Simulation summary

zinc-blende gallium phosphide (F-43m, #216), Ag hopping between interstitial positions, q=+1; r2SCAN; E_mig for 3D diffusion 0.33 eV
3C-silicon carbide (F-43m, #216), N hopping between interstitial positions, q=0, unpaired electrons: 1; HSE06; E_mig for 3D diffusion 2.09 eV
zinc-blende gallium arsenide, B hopping between interstitial positions, q=+1; RPA+ on HSE06's orbitals; barrier to long-range migration in 3D 0.66 eV
orthorhombic disilicon dinitride oxide, Co hopping between interstitial positions, q=0, unpaired electrons: 1; r2SCAN (remark: this method missed its lab check); barrier height for migration in the [0 0 1] direction 0.64 eV
SrTiO3, O migration by the vacancy mechanism, tetragonal, charge +2; r2SCAN (remark: not checked against measurements); barrier height for a single migration step of 2.77 Å (shortest jump length) 0.53 eV
GaSb, S migration by the interstitial mechanism, zinc-blende, charge 0; RPA+ on HSE06's orbitals (remark: The final single points moved r2SCAN's barrier by -0.23 eV, so it depends on the k-points, or on which electronic state a run finds); barrier to long-range migration in 3D 0.82 eV
bixbyite indium oxide, W hopping between interstitial positions, q=+4; RPA+ on r²SCAN's orbitals (remark: In r2SCAN a form with the displaced host atom further from the guest, or the host further rearranged, lies up to 1.2 eV below the lowest compact form; If the spin changes on the way, to 2 unpaired electrons, the barrier in r2SCAN could be as low as 1.58 eV; If the spin changes on the way, to 2 unpaired electrons, the barrier in HSE06 could be as low as 1.50 eV; this method missed its lab check); barrier to long-range migration in 3D 1.95 eV
rock-salt magnesium oxide, C hopping between interstitial positions, q=0, unpaired electrons: 2; RPA+ on HSE06's orbitals (remark: this method missed its lab check); barrier to long-range migration in 3D 2.96 eV
rutile germanium dioxide (P4_2/mnm, #136), Be hopping between interstitial positions, q=+2; r2SCAN; ΔEm ([0 0 1] direction) 0.61 eV; upper bound to the energy barrier for migration in three dimensions 2.54 eV
zinc-blende boron nitride, Cl hopping between interstitial positions, q=+1; RPA+ on HSE06's orbitals (remark: this method missed its lab check); barrier to long-range migration in 3D 2.71 eV
zinc-blende boron arsenide, He hopping between interstitial positions, q=0; HSE06 (remark: this method missed its lab check); barrier to long-range migration in 3D 1.26 eV
rutile tin dioxide, Sn vacancy hopping, q=-4; HSE06 (remark: In 72 sites r2SCAN's value is 2.70 eV, so it may not be converged with the cell's size; r2SCAN's value in the smaller cell, where this and the later corrections are taken, differs from the larger cell's by 0.26 eV; not checked against measurements); barrier height for a single migration step of 3.20 Å (shortest jump length) 2.44 eV
ZnTe (F-43m), Br migration by the interstitial mechanism, zinc-blende, charge -1; r2SCAN; E_mig for 3D diffusion 0.90 eV
fluorite-type calcium fluoride (Fm-3m, #225), V_Ca-mediated Ti_Ca diffusion, q=0; HSE06; E_mig for 3D diffusion 1.53 eV
β-gallium oxide (C2/m, #12), Ni hopping between interstitial positions, q=+2, unpaired electrons: 2; HSE06; ΔEm ([0 1 0] direction) 0.58 eV
Y3Al5O12 (Ia-3d), Ga migration by the interstitial mechanism, garnet, charge +1; HSE06; E_mig for 3D diffusion 0.50 eV
Si, Hf migration by the interstitial mechanism, diamond-cubic, charge +1, unpaired electrons: 3; r2SCAN (remark: If the spin changes on the way, to 1 unpaired electrons, the barrier in r2SCAN could be as low as 2.18 eV; If the spin changes on the way, to 1 unpaired electrons, the barrier in HSE06 could be as low as 2.21 eV); barrier to long-range migration in 3D 2.47 eV
wurtzite gallium nitride, V_N-mediated As_N diffusion, q=+1; RPA+ on r²SCAN's orbitals (remark: this method missed its lab check); barrier to long-range migration in 3D 4.48 eV
Ag3AsO4 (P-43n), Ag migration by the vacancy mechanism, charge: 1, path: the easiest; HSE06 on a learned potential's paths; activation barrier for hopping 0.08 eV
zinc cyanamide (I-42d, #122), Zn vacancy hopping, ion charge: 2, path: the easiest; HSE06 on a learned potential's paths; activation barrier for hopping 0.67 eV
Ta2O5 (C2/m), O migration by the vacancy mechanism, charge: -2, path: the easiest; r²SCAN on a learned potential's paths; activation barrier for hopping 1.27 eV
θ-alumina (C2/m, #12), Li hopping between interstitial positions, q=+1; r2SCAN; ΔEm ([0 1 0] direction) 0.38 eV; two-dimensional migration barrier ΔEm in the (2 0 -1) plane (upper limit) 1.32 eV; upper bound to the energy barrier for migration in three dimensions 1.85 eV
zinc-blende ZnSe, Ru hopping between interstitial positions, q=0, unpaired electrons: 2; HSE06 (remark: this method missed its lab check); barrier to long-range migration in 3D 0.86 eV
zircon-type hafnium silicate (I4_1/amd, #141), Fe hopping between interstitial positions, q=0, unpaired electrons: 2; HSE06; ΔEm ([0 0 1] direction) 0.36 eV
monoclinic zirconia (P2_1/c, #14), V_Zr-mediated Ga_Zr diffusion, q=-5; r2SCAN (remark: The guest and the vacancy have formal charges of one sign, so they may repel, and be kept together only by the definition); ΔEm ([0 1 0] direction) 2.51 eV; highest saddle-point energy for solute jumps 1.35 eV; two-dimensional migration barrier ΔEm in the (1 0 0) plane (upper limit) 2.71 eV; upper bound to the energy barrier for migration in three dimensions 3.02 eV
HfO2 (Pca21), S migration by the vacancy mechanism, polar orthorhombic, on O's site, paired with a vacancy of O, charge 0; r2SCAN (remark: At the highest saddle the closed shell isn't the lowest electronic state); ΔEm ([1 0 0] direction) 2.76 eV; highest saddle-point energy for solute jumps 1.77 eV; upper bound to the energy barrier for migration in three dimensions 2.86 eV
β-silicon nitride, Ta hopping between interstitial positions, q=+2, unpaired electrons: 3; RPA+ on r²SCAN's orbitals (remark: this method missed its lab check); barrier height for migration in the [0 0 1] direction 1.81 eV
ordered zinc-blende InGaAs2, He hopping between interstitial positions, q=0; HSE06; Em in the (0 0 1) plane 0.47 eV
rhombohedral lithium tantalate (R3c, #161), Sb hopping between interstitial positions, q=+3; HSE06; Em in the (0 0 1) plane 4.39 eV
bulk 2H-molybdenum disulfide, V_S-mediated N_S diffusion, q=+1; RPA+ on HSE06's orbitals (remark: In r2SCAN, at the highest saddle, a mostly empty level lies below the host's valence edge, so the defect may not quite hold this charge there; The program warned of gap_may_close; this method missed its lab check); Em in the (0 0 1) plane 3.20 eV
bcc niobium (Im-3m, #229), F hopping between interstitial positions; r2SCAN; E_mig for 3D diffusion 0.56 eV
chalcopyrite silver aluminum telluride, Ag hopping between interstitial positions, ion charge: 1, path: the easiest; HSE06 on a learned potential's paths; activation barrier for hopping 0.18 eV